{"compound": "film of cubic KZnF3(100) on tetragonal PbTiO3(100)", "method": "r2SCAN+rVV10", "work per unit area to separate the interface into two free surfaces [J m-2]": 1.63, "minimum atom–atom distance between film and substrate [Å]": 2.06, "interface dipole (ID) [eV]": -1.85}